When the gas-phase ligand-exchange reaction Si(CH<sub>3</sub>)<sub>4</sub> + GeH<sub>4</sub> → SiH(CH<sub>3</sub>)<sub>3</sub> + GeH<sub>3</sub>CH<sub>3</sub> is calculated with ωB97X-D3(BJ), the activation entropy at 298 K and 1 bar (from separated reactants, singlet path) is -131.9 J/(mol K) and the zero-point contribution to the activation enthalpy (from separated reactants, singlet path) is 6.8 kJ/mol.